First-principles data

RPBE//r2SCAN+rVV10 predicts that the etch step (*O)TiF3 + HF(g) + H2O(g) → *OH + H2O(g) + TiF4(g) (HF breaking the last Ti-O back bond, with H2O as the proton's relay; once the site has reacted with 2 HF; Ti in place of the reacting Si atom; the site also has a dative bond to *OH) on (101) surface of α-cristobalite SiO2 with a single-silanol density of 4.9 nm⁻² (A_cell = 1.63 nm²) (remark: r2SCAN+rVV10 missed its lab check on barriers; a higher saddle may lie on the way; the saddle covers only a later part of the step) has an energy barrier from the adsorbed reactants to the transition state of 1.24 eV, a barrier height relative to the separated reactants of 0.42 eV and an overall activation barrier including desorption (largest uphill energy difference from any state to a later one) of 1.24 eV.
r2SCAN ΔSCF on r2SCAN+rVV10 geometries gives a surface Ti atom (bonded to 8 Si, and to Cl and P of the adsorbate; 0.1 Å above the adsorbate-free surface's top heavy atom) beside reacted PCl3 (split into P (on Si and Ti) and 3 × Cl (on Ti)) on clean C54-TiSi2(001) (adsorbate coverage of 0.64 per nm²) (remark: its lab check passed, but had no case like this; the thin slab distorts; the surface is metastable, as it has a lower form; other products may be lower) a Ti 2p3/2 BE shift from the substrate signal of 0.97 eV, an initial-state term of ΔEB(Ti 2p3/2) relative to the substrate line of 1.33 eV and a final-state (screening) contribution to the Ti 2p3/2 binding energy shift from the substrate line of -0.36 eV.
HSE06-D3(BJ)//r2SCAN+rVV10 gives the ligand transfer F* + Al(C2H5)3 → C2H5* + AlF(C2H5)2, which hands C2H5 to a top Hf atom (originally bonded to 6 F) on a-HfF4 (1.39 nm² slab cell) (remark: r2SCAN+rVV10 missed its lab check on barriers; a higher saddle may lie on the way; a lower path may exist; one site of one small amorphous model) an intrinsic activation energy (relative to the adsorbed reactant) of 0.35 eV, a TS energy relative to separated reactants of -1.10 eV and a backward barrier from the adsorbed product state of 0.75 eV.
TASK gives O vacancy with 2 added H atoms near the monoclinic HfO2(001)/amorphous SiO2 interface (d = 0.7 Å from interface 1 into m-HfO2) (remark: one site in one model; the same calculation in HSE06 missed its lab check) a (+2/0) charge transition level above the VBM of monoclinic HfO2 of 3.14 eV, a (0/-1) charge transition level above the VBM of monoclinic HfO2 of 4.78 eV and a (-1/-2) charge transition level above the VBM of monoclinic HfO2 of 5.16 eV.
r2SCAN with half a core hole gives an O atom (neighbours Zn at 1.93 Å (which has 4 O), Zn at 1.99 Å (4 O), Zn at 2.04 Å (4 O), Zn at 2.07 Å (5 O)) in amorphous In-Zn oxide (In:Zn = 1:5) (defect-free, quenched sample 2, 1 eV broadening, energy scale calibrated to ZnO's measured peak) (remark: such values missed their lab check; a learned potential made the glass) an O K-edge absorption onset at a cross section of 0.25 Mb of 531.53 eV, a center of gravity of the O K-edge absorption from 528 to 548 eV of 538.78 eV, an O K-edge XAS peak position (1st of 5 peaks) of 534.5 eV, an E_peak (O K-edge XAS, 2nd of 5 peaks) of 536.2 eV, an O K-edge photoabsorption peak location (no. 3 of 5) of 537.8 eV and an energy of the 4th of 5 peaks in the oxygen K-edge X-ray absorption spectrum of 540.6 eV.
r2SCAN on r2SCAN+rVV10 geometries predicts that a Ga atom (in C2H6Ga; bonded to 2 C, and to 2 O of the surface) of the adsorbed product of the step O-H* + GaMe3 → O-GaMe2* + CH4 on hydroxylated rutile SnO2(110), with 4.7 terminal OH and 4.7 bridging OH per nm² (coverage 0.78 per nm²) (remark: the product may have lower forms) has an initial-state Bader charge of Ga (no core hole) of 1.48 e, a Bader charge of Ga with the core hole (hole charge included) of 1.80 e and an increase in the adsorbate's Bader electron population with the core hole (an overestimate of the charge transfer) of 0.26.
PBEsol on rescaled r2SCAN geometries gives fluorine trapped by the oxygen vacancy in ruthenia (RuO2) [P4_2/mnm] (remark: not checked against measurements; run without spin, though r2SCAN would give the crystal moments) a log₁₀(N_vac/N_host) for a trapped F fraction of 0.5 at T = 100 °C of -79.8, a log₁₀(N_vac/N_host) for a trapped F fraction of 0.5 at T = 400 °C of -44.0 and a log₁₀(N_vac/N_host) for a trapped F fraction of 0.5 at T = 800 °C of -27.4.
r2SCAN meta-GGA gives Be on Ga's site next to Si on Ga's site in wurtzite GaN [P63mc] (charge 0, Cs symmetry, local vibrational mode: the 7th highest of 9, shared by the defect's Si and Be, in a phonon gap) (remark: its lab check passed, but had no case like this) a ²⁸Si→³⁰Si isotope shift of the harmonic frequency for the defect's Si atom of -3.8 cm-1.
RPBE on rescaled r2SCAN geometries gives a free-standing 0.47 nm diameter [2-1-10] nanowire of Cu2Al3 [P-3m1] (5 atoms per repeat, as Al3Cu2) (remark: this method missed its lab check on elements' work functions; run without spin, though it may be magnetic) a work function Φ of 3.85 eV.
r2SCAN+rVV10 on r2SCAN geometries predicts that one impact of a neutral 50 eV Ar atom on Si(100)-2×1 fully covered by F-Si-Si-F dimers (incident at 75° from the normal, on a line that passes 0.63 Å from F 1.5 Å above the top and 1.83 Å from F 1.5 Å above the top, slab at 0 K) (remark: not checked against measurements; an atom too slow to escape was removed all the same; one trajectory, not a mean) has an energy of the relaxed post-impact slab and all outgoing species at rest, relative to the initial slab plus the isolated projectile of 8.98 eV.
HSE06 hybrid DFT predicts that C_O-H complex near the a-HfO2/a-InGaZnO4 interface (0.9 angstroms inside the InGaZnO4 (amorphous) from interface 1) (remark: one site in one model; includes a wider rearrangement of the stack; its depth differs with its charge; the passivant doesn't stay bonded at the defect; not checked against measurements) has a H binding energy relative to interstitial H 5.8 Å into a-InGaZnO4, positive if bound, EF at the VBM of a-InGaZnO4 of -0.55 eV and a binding energy (positive if bound) relative to interstitial H 5.8 Å into the amorphous InGaZnO4, Fermi level at mid-gap of amorphous InGaZnO4 of -0.55 eV.
ωB97M-V//ωB97X-D3(BJ) gives gaseous BMe(OPh) (name: methyl(phenoxo)boron) (remark: not checked against measurements) an adiabatic electron affinity (EA_a) of 0.48 eV.
HSE06 hybrid DFT gives Cl on C's site next to vanadium (V, which isn't a vacancy) on Si's site in 4H-SiC [P63mc] (4H polytype, charge +2, spin 1, on the quasi-cubic site of C and the quasi-cubic site of Si, about C3v symmetry, nucleus: C with 3 Si at 1.84 to 1.85 Å and 1 V at 1.98 Å, 1.98 Å from the atom with the most spin, mean of 3 alike) a principal ¹³C hyperfine coupling constant of smallest magnitude of -7.32 MHz, a principal ¹³C hyperfine coupling constant of intermediate magnitude of -11.7 MHz, an A(¹³C) principal value (largest in magnitude) of -12.9 MHz and a part of the ¹³C hyperfine constant a_iso due to core-electron spin polarization of 1.15 MHz.
r2SCAN+rVV10 gives the reaction N-Ta(NtBu)(NEt2)2* + NH2 → N-Ta(NtBu)(NEt2)(NEtCHMe)* + NH3 (hydrogen abstraction by a radical; following N-H* + Ta(NtBu)(NEt2)3 → N-Ta(NtBu)(NEt2)2* + HNEt2; the grafted Ta is bonded to one N of the surface) on θ-TaN(0001) terminated by a full layer of NH at the sites of the next N layer (in-plane supercell area 0.89 nm²) a zero-point vibrational energy (ZPVE) correction to the barrier height, measured from the adsorbed state of -0.04 eV.
PBEsol on HSE06 geometries gives Mg on B's site next to Si on B's site in h-BN [P63/mmc] (at the measured lattice, charge +1, spin 1/2, about C1 symmetry, nucleus: N with 3 B at 1.44 to 1.45 Å, 2.39 Å from the atom with the most spin) an isotropic part of the nitrogen-14 hyperfine tensor of 7.24 MHz, an axial part b of the ¹⁴N hyperfine interaction (A∥ = a_iso + 2b) of 2.55 MHz, an e²Qq/h (¹⁴N) of 0.26 MHz and a N↑ − N↓ in the atom's Voronoi cell of 0.042 electrons.
r2SCAN meta-GGA predicts that an O atom (of a hydroxyl; neighbours Ga at 1.95 Å (which has 5 O), In at 2.21 Å (5 O); H at 0.985 Å; 0.98 Å from the defect) at interstitial H (charge -1; as a hydroxyl; nearest metals Ga at 2.4 Å, Ga at 2.6 Å, In at 2.6 Å, Ga at 2.7 Å and In at 3.0 Å) in non-crystalline In-Ga oxide of metal composition In:Ga = 1:2 (remark: not checked against measurements; a learned potential made the glass; metals trap two of the electrons, and in HSE06 such forms are almost never as stable as charge +1; without the cell's charged background, about 0.2 eV higher per unit of positive charge; with the core hole its sign may differ) has a ΔEB(O 1s, initial state) with respect to the pristine-film O average of 0.28 eV and a ΔEB(O 1s, initial state) with respect to the same site in the defect-free cell of 0.24 eV.
rev-vdW-DF2 predicts that the band of the umbrella of CH3 bonded to three Mo (one mode per cell) at the reacting site after the step Pt(MeCp)Me3 → Pt(MeCp)Me2* + Me* on bare Mo(110) (1.1 nm² cell) (remark: such values missed their lab check in r2SCAN+rVV10; other bonds also changed, which the equation doesn't show; the product may have lower forms) has a wave number (harmonic) of 1258 cm-1.
r2SCAN+rVV10 predicts that rock salt ZnO with Ga on 8.33% of the cation sites and compensating vacancies on 4.17% of the cation sites (stress-free, one quasi-random Zn42Ga4O48 cell) has an a lattice parameter of 4.244 Å.
r2SCAN on HSE06 geometries gives a W substitutional on Hf complexed with a S substitutional on O in baddeleyite-type hafnium(IV) oxide (charge -1, spin 3/2, on the O site with 3 Hf at a mean 2.08 Å, about C1 symmetry, nucleus: S with 1 W at 2.29 Å and 2 Hf at 2.40 to 2.49 Å, part of the defect, 2.29 Å from the atom with the most spin) (remark: the isotropic part lacks core polarization) a ³³S Fermi contact hyperfine coupling of -2.61 MHz and a uniaxial hyperfine constant (A∥ − a)/2 of sulfur-33 of -0.92 MHz.
r2SCAN+rVV10 predicts that a Si atom (bonded to 4 Cl, and to O of the surface) of intact adsorbed SiCl4 on pristine (-111) facet of m-ZrO2 (adsorbate coverage of 0.75 per nm²) (remark: at best metastable, as a reacted form is lower) has a shortest Si–Cl bond length of 2.12 Å, a longest Si–Cl bond of 2.21 Å, a distance from adsorbate Si to the bonded surface O atom of 1.68 Å and a height relative to the topmost heavy atom of the surface before adsorption of 1.7 Å.
G0W0@r2SCAN + r2SCAN+rVV10 relaxation energies gives an Ir substitutional on Ge in cristobalite-like germanium(IV) selenide [I-42d] (remark: spin-orbit coupling matters here, and is left out; less sure for a partly filled d or f shell; a charge may not be stable; not converged with the cell's size; not checked against measurements) a charge-state transition level (2−/−) referenced to the VBM of 2.02 eV and a charge-state transition level (3−/2−) referenced to the VBM of 2.22 eV.
HSE06 hybrid DFT gives a B substitutional on Al complexed with a B substitutional on Al in wurtzite aluminium nitride (charge +1, spin 1/2, about C1 symmetry, nucleus: B with 3 N at 1.52 Å, part of the defect, 2.84 Å from the atom with the most spin) (remark: in a test radical the isotropic part was over 25% off the all-electron value) a boron-11 hyperfine tensor eigenvalue closest to zero of -0.58 MHz, a ¹¹B principal hyperfine component A2 (intermediate in magnitude) of -0.68 MHz, a largest-magnitude principal value of the ¹¹B hyperfine tensor of 1.69 MHz and a core spin-polarisation contribution to the ¹¹B Fermi contact term of 0.57 MHz.
r2SCAN meta-GGA gives the (101) surface plane of niobium trialuminide (NbAl3) [I4/mmm] (tI8 D0₂₂, stepped surface, 17.5 Å slab, 5.07 Å × 7.42 Å cell, interaxial angle 73°, Nb atom whose height is 1.64 Å below the outermost atom) (remark: r2SCAN probably overstates the clean faces' magnetism) a Bader partial charge QB (min. of 2 distinct values) of -0.39 e, a Bader charge (higher of 2 distinct values) of -0.34 e, a d_min(Nb–Al), lower of 2 distinct values of 2.667 Å, a distance from niobium to the closest aluminum atom (greater of 2 distinct values) of 2.674 Å, a local magnetic moment, smaller of 2 distinct values of 0.32 μB and an atomic magnetic moment, the higher of its 2 distinct values of 0.36 μB.
LAK on r2SCAN geometries gives GaSb (F-43m) with Si on 3.12% of the Sb sites (5.5×10²⁰ cm⁻³) (periodic array of neutral dopants, at the undoped r2SCAN+rVV10 lattice, no spin-orbit coupling) (remark: the same calculation in HSE06 missed its lab check) an optical band gap widening of the undoped host with the same number of holes in the rigid-band model of 0.471 eV, an optical effective mass of the undoped host at the same hole concentration in the rigid-band approximation of 0.325 m_e and an unscreened plasma energy Ep for an equal density of holes in the frozen band structure of the undoped crystal of 1.53 eV.
r2SCAN+rVV10 gives a shorted capacitor of (0001)-oriented wurtzite-type GaN with (001)-oriented, NiO2-terminated LaNiO3 electrodes (d = 8 cation planes, cubic perovskite LaNiO3 strained onto the film lattice, single-domain state) (remark: not checked against measurements; an electrode reconstructed; an interface reacted) an out-of-plane zero-field polarization of the structure at the film center, relative to the layered hexagonal phase of 133.6 μC/cm² and an out-of-plane strain εzz in the middle of the film (vs. bulk at the same in-plane lattice constants) of -0.1 %.
r2SCAN meta-GGA predicts that an extra Mn atom in amorphous InGaZnO4 (charge +3, Fermi level at mid-gap, mean over cells' lowest sites) (remark: not checked against measurements; a learned potential made the glass) has a solution energy referenced to bulk Mn of -3.96 eV and a solution energy relative to a free Mn atom of -7.18 eV.
HSE06 ΔSCF on r2SCAN+rVV10 geometries predicts that a surface O atom (bonded to H and 2 Ti; 1.2 Å below the adsorbate-free surface's top heavy atom) beside intact adsorbed SiF4 on surface-hydroxylated anatase TiO2(001) (4.7 OH_t/nm²) (adsorbate coverage of 0.78 per nm²) (remark: its lab check passed, but had no case like this; the real surface's full reconstruction is left out) has an O 1s binding energy (referenced to the vacuum level of the adsorbate-free surface, calibrated to one measured line) of 537.15 eV and an O 1s BE shift from the substrate signal of 1.39 eV.
HSE06 ΔSCF predicts that an N atom (bonded to 4 Ga at 1.89 to 2.01 Å; 2.8 Å from the defect's centre; 1.4 Å into the GaN from the interface at the Ga face (0001) of GaN) at an O vacancy with added F (charge 0; spin moment 1 μB; 1.0 Å into the amorphous SiO2 from the interface at the Ga face (0001) of GaN) in a stack of SiO2 on the polar planes of GaN (remark: atoms' shifts narrowly missed their lab check; one small model of the interface; the mean of any spin-split line) has a N 1s BE shift (reference: mean line position inside defect-free GaN) of -0.23 eV.
RPBE at r2SCAN's lattice predicts that an O interstitial complexed with a Zr substitutional on In in cubic diindium trioxide (charge -1, C1 symmetry, local vibrational mode: the highest of 5) (remark: its lab check passed, but had no case like this) has a vibrational wavenumber in the harmonic approximation using a cell with 80 sites and a single k point of 739 cm-1.
PW6B95-D3(BJ)//ωB97X-D3(BJ) predicts that the exchange reaction SnH2(CH3)2(g) + BH3(g) → SnH3(CH3)(g) + BH2CH3(g) (remark: not checked against measurements) has an enthalpy change of the reaction at 298 K of -35.0 kJ mol⁻¹.
r2SCAN+rVV10 predicts that the etch reaction GaF3(s) + Hacnac(g) → GaF2(acnac)(g) + HF(g) (acnac = 4-iminopent-2-en-2-olate) of bulk solid GaF3 [R-3c] has an overall reaction energy per atom removed of 1.77 eV.
binary-encounter-Bethe (BEB) theory on G0W0 levels//ωB97X-D3(BJ) predicts that gaseous Ti(NHMe)(NMe2)3 (name: tris(dimethylamido)(methylamido)titanium) (remark: not checked against measurements) has an electron-impact TICS at 8 eV of 0.0526 Å², an electron-impact TICS at 10 eV of 1.34 Å², an electron-impact TICS at 12 eV of 3.03 Å², an electron-impact TICS at 15 eV of 6.64 Å², an electron-impact TICS at 20 eV of 14.8 Å² and an electron-impact TICS at 30 eV of 26.3 Å².